Formula  Space group  Case  Method  Work function Φ [eV]
Ni2P  P-62m  (0001) surface, ending in Ni3P over Ni3P2  DFT (r2SCAN)  4.73
orthorhombic LaCo5  Imma, #74  (0 1 1) surface plane, top layer Co, then Co and 4 Co  DFT (r2SCAN)  4.86